Task: estimate the GGA-PBEsol result for Ti2VO4(100) (space group Fdd2, #43) (film thickness 4.7 Å).
Answer: mean distance to the nearest neighbour 1.898 Å, distance between the film's outermost nuclei 3.836 Å and shortest distance between two atoms 1.864 Å

Q: What does SevenNet-0 (machine-learned potential) give for Ag4Cu (space group I4/m)?
A: The volume is 16.9 Å³/atom.

Q: What does HSE give for a neutral Se-on-Sn antisite defect in a sheet of Sn2TeSe6 (27-atom supercell, referenced to the pure elements)?
A: The defect formation energy is 2.15 eV.

Q: What does GGA-PBEsol give for the (110) surface of IrPtGe4 (space group I41/amd) (4.2 Å film)?
A: The calculated band gap is 0.00 eV.

Task: estimate the HSE12 result for a (100)-oriented film of Tc2P3 (thickness ≈ 10 Å, Sb substituted for the outermost P).
Answer: density of states within about 0.2 eV of the Fermi level 0.267 states/eV per atom

Q: What does mBEEF give for Ti3VC2N2 (space group C2/m, #12) (remark: doubtful: it includes the strain energy of another functional's geometry)?
A: The energy of formation is -1.24 eV/atom.

Q: What does HSE give for a substitutional Sn impurity at the Si site in LaScRhSi2 (space group I-4m2, #119) (substituted fraction x = 1/10)?
A: The substitution energy is 0.58 eV.

Task: estimate the HSE result for Sc8Sn3GeN2 (space group Amm2).
Answer: calculated band gap 0.00 eV